[r²SCAN] Zr₂B (Cmcm, No. 63): atomic volume = 17 A^3/atom